Computed values

## NH3-assisted hydrolysis of the Ge–Si bond in the SiGe cluster model Ge(SiH3)3-SiH3 in aqueous solution, adduct-free direct pathway, 1 M etchant, 3 added explicit waters
B3LYP-D4/C-PCM results
remark: this method missed its lab check; ωB97M-V's barriers for Ge and SiGe are far above those from measured etch rates
ΔG at 25 °C from the lower to the upper of the two points defining the ωB97M-V barrier: 190.2 kJ/mol

## H3PO4-mediated Sn–O bond scission in the SnO2 model cluster Sn(OH)F2-OSn(OH)3 in water, pathway with the entering group first bound to the metal, at 1 M etchant with 3 more explicit waters
B3LYP-D4/C-PCM results
remark: this method missed its lab check; rough, as its top isn't a saddle; the metal has fewer neighbors than in many solids, so may react far more easily than its film; the metal may hold too few waters; ωB97M-V's barriers on metals are below measured ones; forms with a further bridge, which can be much lower, were left out
ΔG at 25 °C from the lower to the upper of the two points defining the ωB97M-V barrier: 56.4 kJ/mol

## Si-C bond cleavage of the Si(OH)3-CF3 cluster by the HF2⁻ anion in aqueous solution (pristine or plasma-exposed low-k film model), associative attack at 1 molar etchant, with 3 more water molecules included explicitly
B3LYP-D4/C-PCM results
remark: this method missed its lab check
ΔG at 25 °C from the lower to the upper of the two points defining the ωB97M-V barrier: 61.7 kJ/mol

## the aqueous cleavage of the Si-H bond of Si(SiH3)2(OH)-H (a cluster model of silicon) by F⁻ with NH4⁺, 3 further explicit waters, etchant at 1 mol/L, its parts already together, associative path
B3LYP-D4/C-PCM results
remark: this method missed its lab check
ΔG at 25 °C from the lower to the upper of the two points defining the ωB97M-V barrier: 81.6 kJ/mol

## aqueous scission of the Si-Si bond in Si(OH)2-Si by HF together with H3O⁺ on the edge of a 10-atom silicon cage terminated with H, a cluster model of Si (100), reactants plus 3 explicit H2O, preformed etchant complex conc. 1 M, associative mechanism
B3LYP-D4/C-PCM results
remark: this method missed its lab check; a lower path may exist
ΔG at 25 °C from the lower to the upper of the two points defining the ωB97M-V barrier: 104.6 kJ/mol

## water-induced Si–H scission in the Si model cluster SiH(SiH3)2-H under aqueous conditions, +6 explicit H2O, pure H2O, associative
B3LYP-D4/C-PCM results
remark: this method missed its lab check
ΔG at 25 °C from the lower to the upper of the two points defining the ωB97M-V barrier: 123.3 kJ/mol

## the aqueous oxidation of the Ge-H bond of GeH2(SiH3)-H (a cluster model of SiGe) by H2O2 with NH3, 3 further explicit waters, etchant at 1 mol/L, its parts already together, one-step oxidation
B3LYP-D4/C-PCM results
remark: this method missed its lab check; B3LYP-D4 and ωB97M-V disagree, so the saddle may be misplaced; ωB97M-V's barriers for Ge and SiGe are far above those from measured etch rates
ΔG at 25 °C from the lower to the upper of the two points defining the ωB97M-V barrier: 124.2 kJ/mol

## attack of OH⁻ on SiH(CH3)2-OSiH3 (a cluster representing a silylated oxide or low-κ dielectric film) that breaks the Si–O bond in water, associative attack at 1 molar etchant, with 3 more water molecules included explicitly
B3LYP-D4/C-PCM results
remark: this method missed its lab check
ΔG at 25 °C from the lower to the upper of the two points defining the ωB97M-V barrier: 64.8 kJ/mol

## cleavage of the Ge-O bond in the Ge model cluster Ge(GeH3)3-OH by aqueous HCl, extra explicit H2O: 3, etchant: 1 mol/L, preassociated, pathway: direct, no adduct
B3LYP-D4/C-PCM results
remark: this method missed its lab check; a deeper minimum may come first, from which it would be higher
ΔG at 25 °C from the lower to the upper of the two points defining the ωB97M-V barrier: 30.9 kJ/mol

## the aqueous cleavage of the Mo-O bond of MoO2(OH)-OMoO2OH (a cluster model of MoO3) by OH⁻, 4 further explicit waters, etchant at 1 mol/L, hydrolysis
B3LYP-D4/C-PCM results
remark: this method missed its lab check; the metal has fewer neighbors than in many solids, so may react far more easily than its film; the metal may hold too few waters; ωB97M-V's barriers on metals are below measured ones; forms with a further bridge, which can be much lower, were left out
ΔG at 25 °C from the lower to the upper of the two points defining the ωB97M-V barrier: 62.8 kJ/mol

## aqueous-phase silicon–nitrogen bond hydrolysis assisted by NH3 in silicon nitride modeled as the Si(NHSiH3)F2-NHSiH3 cluster, associative attack at 1 molar etchant, with 3 more water molecules included explicitly
B3LYP-D4/C-PCM results
remark: this method missed its lab check; ωB97M-V's Si-N barriers are far below those from measured etch rates
ΔG at 25 °C from the lower to the upper of the two points defining the ωB97M-V barrier: 43.5 kJ/mol

## the aqueous cleavage of the Si-O bond of Si(OSiH3)F2-OSiH3 (a cluster model of SiO2) by H3PO4, 4 further explicit waters, etchant at 1 mol/L, associative path
B3LYP-D4/C-PCM results
remark: this method missed its lab check
ΔG at 25 °C from the lower to the upper of the two points defining the ωB97M-V barrier: 52.1 kJ/mol

## wet HF etch of the Si-O bond in Si(CH2Cl)(CH3)2-OSiH3, a cluster representing a silylated oxide or low-k film, associative attack at 1 molar etchant, with 3 more water molecules included explicitly
B3LYP-D4/C-PCM results
remark: this method missed its lab check
ΔG at 25 °C from the lower to the upper of the two points defining the ωB97M-V barrier: 112.9 kJ/mol

## HCl-mediated In–O bond scission in the In2O3 model cluster InF2(H2O)-OIn(OH)2(H2O) in water, via initial addition of the incoming ligand to the metal, 1 M etchant as a preformed complex, 3 added explicit waters
B3LYP-D4/C-PCM results
remark: this method missed its lab check; the metal has fewer neighbors than in many solids, so may react far more easily than its film; the metal may hold too few waters; ωB97M-V's barriers on metals are below measured ones; forms with a further bridge, which can be much lower, were left out
ΔG at 25 °C from the lower to the upper of the two points defining the ωB97M-V barrier: 34.4 kJ/mol

## Si–N bond cleavage in Si(CH3)(OH)2-NHSiH3 (SiCN cluster model) by two HF molecules in aqueous solution, reactants plus 3 explicit H2O, preformed etchant complex conc. 1 M, associative mechanism
B3LYP-D4/C-PCM results
remark: this method missed its lab check; ωB97M-V's Si-N barriers are far below those from measured etch rates
ΔG at 25 °C from the lower to the upper of the two points defining the ωB97M-V barrier: 39.6 kJ/mol